cubic AlLaO3, (210) facet, outermost layer a half layer of LaO, subsurface AlO2, from the bulk band edges
functional: HSE06 hybrid DFT
electron affinity χ: 1.32 eV

Rb2Mn3O4 (C2/c), (110) surface, ending in Rb over O, from the bulk band edges
functional: r2SCAN+U
electron affinity χ: 0.44 eV

HgAg2GeTe2Se2 (C2), (001) facet, outermost layer a half layer of Hg, subsurface Te, from the bulk band edges
functional: HSE06 hybrid DFT
electron affinity χ: 4.73 eV

ZnGeAsP (I212121), (110) facet, outermost layer ZnGeP2, subsurface ZnGeAs2, from the bulk band edges
functional: r2SCAN meta-GGA
electron affinity χ: 4.07 eV

thortveitite-type In2Ge2O7 (C2/m), (111) facet, outermost layer O, subsurface InO, from the bulk band edges
functional: HSE06 hybrid DFT
electron affinity χ: 4.69 eV

CdBa2B6O12 (R-3), (10-11) facet, outermost layer O, subsurface O, from the bulk band edges
functional: r2SCAN meta-GGA
electron affinity χ: 1.90 eV

YF3 (P-3c1), (0001) facet, outermost layer 3 F, subsurface F, from the bulk band edges
functional: HSE06 hybrid DFT
electron affinity χ: 0.54 eV

SnSr3S4 (I4/mmm), (001) facet, outermost layer Sr2S2, subsurface SrSnS2, from the bulk band edges
functional: HSE06 hybrid DFT
electron affinity χ: 1.75 eV

LiSbS2 (R-3), (10-11) facet, outermost layer Sb, subsurface S, from the bulk band edges
functional: r2SCAN meta-GGA
electron affinity χ: 3.88 eV

SnO (Cmce), (110) surface, ending in O over Sn, pattern: 2 of 2 that end so, from the bulk band edges
functional: r2SCAN+rVV10
electron affinity χ: 3.41 eV
expt.: SnO (P4/nmm): electron affinity 3.8 eV (printed film about 4 nm thick, UPS)

Al2Fe (Fddd), (111) facet, outermost layer Al, subsurface Al and Fe, from the bulk band edges
functional: HSE06 hybrid DFT
electron affinity χ: 3.91 eV

W2YLiO8 (P2/c), (011) facet, outermost layer O, subsurface a half layer of Li2O2 and W, from the bulk band edges
functional: r2SCAN meta-GGA
electron affinity χ: 3.93 eV